First-principles data

## AuO2 [P42/mnm]
r2SCAN+rVV10 results
remark: with most of the surface rearranged
mean specific surface energy of the Wulff polyhedron: 1.08 J/m^2
largest {hkl} Wulff area fraction: 63 %
equilibrium crystal shape (ECS) flatness: 1
elongation of the Wulff polyhedron: 1.27
equilibrium morphology sphericity: 0.93
energy of formation of a 5 nm nanocrystal: 0.160 eV atom⁻¹

## K5TeSe2 [I4/m]
DFT-r2SCAN results
cell volume per atom: 33.3 Å³ per atom

## SnGe6As [P-3m1]
r2SCAN+rVV10 results
ρ: 5.49 g/cm³
E_hull (compound itself excluded from the hull): 21 meV/atom
cohesive energy (E_coh): 3.86 eV atom⁻¹
DOS(E_F): 0.14 per eV per atom

## FeHS2O8 [P1]
r2SCAN+U+rVV10 results
highest magnetic moment on any atom: 4.04 Bohr magnetons
saturation magnetisation μ_0M_s: 0.00 T
FM stabilisation energy against the most favourable competing order: -5.1 meV per magnetic atom

## (210) Zn5Ni4As4 surface [P-43m], spin polarization neglected
DFT-r2SCAN results
specific surface energy: 0.71 J/m^2

## Y2Bi4S9 [C2/m]
r2SCAN+rVV10 results
elastic shear modulus: 20 GPa
modulus of elasticity: 50 GPa

## GaCsSe2 [C2/c]
DFT-HSE06 results
ΔH_f: -1.12 eV atom⁻¹

## ZnCo4Fe3 [P4/mmm]
DFT-r2SCAN results
magnetization M: 1.82 μ_B/atom

## TlCuS [Cmcm]
r2SCAN+rVV10 results
magnetization M: 0.00 μ_B/atom

## MgVO2 [Fd-3m]
r2SCAN+U results
ρ: 4.60 g/cm³
E_hull (compound itself excluded from the hull): 3 meV/atom

## (0001) Ti3HfN4 surface [P6_3/mmc]
DFT-r2SCAN results
electron work function: 5.20 eV

## ReLuLaBaSiO3 [P4/nmm]
DFT-r2SCAN results
magnetization M: 0.00 μ_B/atom